Simulation summary

Task: estimate the r2SCAN+rVV10 result for orthorhombic InMgCuTe3 in C222_1 (temperature: 300).
Answer: lattice thermal conductivity in its best direction at 300 K by the Boltzmann equation in r2SCAN 7.08 W/(m K), mean lattice thermal conductivity with one isotope of each element at 300 K by the Boltzmann equation in r2SCAN 6.50 W/(m K), share of the heat-carrying phonons' scattering that is by four-phonon collisions at 300 K by the Boltzmann equation in r2SCAN 19.2 %, free path beyond which half of the heat is carried at 300 K by the Boltzmann equation in r2SCAN 153.1 nm, lattice thermal conductivity along a at 300 K by the Boltzmann equation in r2SCAN 5.06 W/(m K) and lattice thermal conductivity along b at 300 K by the Boltzmann equation in r2SCAN 7.05 W/(m K)

Task: estimate the r2SCAN result for monoclinic V5TlSe8 in Cm (remark: the magnetic order is undecided).
Answer: magnetic moment 0.71 μB per atom

Task: estimate the r2SCAN result for orthorhombic HfTe5 in Cmcm (wavelength: 633, thickness: 10).
Answer: reflectance at 633 nm 47 %, plasmonic quality −ε1/ε2 at 633 nm 0.03, lightness L* 70, redness a* 4, yellowness b* 11 and chroma C* 11

Q: What does HSE06 give for trigonal Mn2GeO6 in P-31m?
A: The free path beyond which half of the heat is carried at 300 K by the Boltzmann equation in HSE06 is 62.9 nm and the share of the heat-carrying phonons' scattering that is by four-phonon collisions at 300 K by the Boltzmann equation in HSE06 is 3.0 %.